Calculated properties

* Sc3Se2 [R-3m]: DFT-HSE06 calculated energy band gap 0.0 eV